Computed values

HSE gives Mg4ZnS5 in P3m1 a calculated E_gap of 2.56 eV.
r2SCAN+rVV10 gives the rubidium platinum selenide Rb2PtSe2 in Immm a calculated E_gap of 1.25 eV.